When orthorhombic LaCeGeSi (Amm2) is calculated with r2SCAN meta-GGA, the theoretical E_g is 0.00 eV.
When monoclinic PbIn2Br4 (C2/m) is calculated with r2SCAN+rVV10, the theoretical E_g is 1.09 eV.